{"formula": "MgO", "sg": "Fm-3m", "case": "B on Mg's site next to N on O's site, charge 0, Cs symmetry", "xc": "RPBE at r2SCAN's lattice", "B–N bond length at the defect [Å]": 1.418}